| Formula | System | Theory | Remark | Static relative permittivity εr normal to c at constant strain | εzz (static, z ∥ c) at constant strain |
|---|---|---|---|---|---|
| wurtzite AlN with 8.33% Ca and 4.17% V on the cation sublattice | stress-free, one quasi-random Al42Ca4V2N48 cell | r2SCAN+rVV10 | - | 8.82 | 10.58 |
| w-GaN:Sc with Sc at 20.8% of cation sites | stress-free, one quasi-random Ga38Sc10N48 cell | hybrid DFT (HSE06) | not checked against measurements | 9.94 | 11.69 |
| wurtzite-structure AlN with an overall cation-site Sc fraction of 41.7% and the dopants filling adjacent cation layers along c in turn | stress-free, Al28Sc20N48 cell | DFT (LDA) | - | 10.41 | 12.16 |
| wurtzite Al0.67Sc0.33N with B on 8.33% of the cation sites | (0001) film at +2% biaxial strain, one quasi-random Al28Sc16B4N48 cell | r2SCAN+rVV10 | not checked against measurements | 10.39 | 17.77 |
| charge-compensated wurtzite GaN with 4.17% of the cation sites and 4.17% of the N sites vacant | stress-free, Ga46N46 cell | DFT (LDA) | - | 10.04 | 12.21 |
| wurtzite GaN with 4.17% Mg and 4.17% Hf on the cation sublattice | stress-free, one quasi-random Ga44Mg2Hf2N48 cell | r2SCAN+rVV10 | not checked against measurements | 9.67 | 10.90 |
| wurtzite ZnO with Be on 4.17% of the cation sites | stress-free, one quasi-random Zn46Be2O48 cell | DFT-PBEsol | not checked against measurements | 9.82 | 10.64 |
| wurtzite AlN doped with Zr (6.25% of cation sites), charge-compensated by cation vacancies (2.08% of cation sites) | (0001) film at 0% biaxial strain, one quasi-random Al44Zr3N48 cell | DFT (LDA) | not checked against measurements | 8.69 | 12.25 |
| w-Al0.75Sc0.25N:La with La at 16.7% of cation sites | (0001) film at -2% biaxial strain, one quasi-random Al28Sc12La8N48 cell | DFT (r2SCAN) | not checked against measurements | 12.78 | 15.54 |
| w-Al0.67Sc0.33N:Y with Y at 16.7% of cation sites | (0001) film at -2% biaxial strain, one quasi-random Al24Sc16Y8N48 cell | DFT-PBEsol | not checked against measurements | 11.07 | 15.01 |
| wurtzite Al0.67Sc0.33N with 2.08% Mg and 2.08% Ti on the cation sublattice | stress-free, one quasi-random Al30Sc16TiMgN48 cell | DFT (r2SCAN) | - | 9.62 | 13.37 |
| wurtzite AlN with 8.33% Ca and 8.33% Zr on the cation sublattice | (0001) film at +3% biaxial strain, one quasi-random Al40Ca4Zr4N48 cell | DFT (LDA) | not checked against measurements | 9.91 | 13.25 |
| w-Al0.67Sc0.33N with 2.08% of the anion sites occupied by C and 2.08% by O | stress-free, one quasi-random Al32Sc16CN46O cell | DFT-PBEsol | - | 10.05 | 14.57 |
| w-AlN:Lu with Lu at 16.7% of cation sites | (0001) film at -3% biaxial strain, one quasi-random Al40Lu8N48 cell | DFT (r2SCAN) | not checked against measurements | 8.32 | 9.86 |
| w-GaN:B with B at 8.33% of cation sites | (0001) film at -3% biaxial strain, one quasi-random Ga44B4N48 cell | DFT (r2SCAN) | not checked against measurements | 8.99 | 11.09 |
| wurtzite AlN with Li on 8.33% of the cation sites and Ta on 8.33% of the cation sites | stress-free, one quasi-random Al40Li4Ta4N48 cell | hybrid DFT (HSE06) | - | 8.84 | 13.48 |
| wurtzite AlN with 8.33% Zn and 8.33% Hf on the cation sublattice | (0001) film at -3% biaxial strain, one quasi-random Al40Zn4Hf4N48 cell | DFT-PBEsol | not checked against measurements | 8.79 | 11.16 |
| wurtzite AlN with Ga on 8.33% of the cation sites and Lu on 8.33% of the cation sites | stress-free, one quasi-random Al40Ga4Lu4N48 cell | DFT-PBEsol | - | 8.88 | 10.53 |
| wurtzite AlN with 12.5% Mg and 12.5% Sn on the cation sublattice | stress-free, one quasi-random Al36Mg6Sn6N48 cell | r2SCAN+rVV10 | - | 8.47 | 10.16 |
| wurtzite GaN with 8.33% Be and 8.33% Ti on the cation sublattice | stress-free, one quasi-random Ga40Be4Ti4N48 cell | r2SCAN+rVV10 | not checked against measurements | 10.42 | 12.20 |
| charge-compensated wurtzite Al0.75Sc0.25N with 2.08% of the cation sites and 2.08% of the N sites vacant | stress-free, one quasi-random Al35Sc12N47 cell | r2SCAN+rVV10 | - | 9.15 | 13.13 |
| w-GaN:Lu with Lu at 33.3% of cation sites | (0001) film at +1% biaxial strain, one quasi-random Ga32Lu16N48 cell | DFT-PBEsol | not checked against measurements | 11.28 | 14.41 |
| wurtzite AlN with Be on 4.17% of the cation sites and Si on 4.17% of the cation sites | stress-free, one quasi-random Al44Be2Si2N48 cell | DFT (r2SCAN) | - | 7.97 | 9.38 |
| w-GaN:Sc with Sc at 50% of cation sites | (0001) film at -3% biaxial strain, one quasi-random Ga24Sc24N48 cell | DFT-PBEsol | not checked against measurements | 11.33 | 13.51 |